SnGe2 (P3m1, no. 156) / DFT-PBE / cell volume per atom: 28 Å³/atom